Computed values

- Zn2CdMg2Se5 [Imm2]: r2SCAN+rVV10 shifted to the HSE06 gap RI at 589 nm (along a) 2.47, n (E ∥ b, λ = 589 nm) 2.45, refractive index along the c axis at 589 nm 2.45